Simulation summary

anatase TiO2(001) fluorinated to 4.7 terminal F per nm², following replacement of 3.1 O per nm² with 2 F apiece, surface area of 1.28 nm² per cell / r2SCAN+rVV10 (remark: a rebuilt layer, which a real surface needn't reach) / no. of broken back bonds (whole cell): 1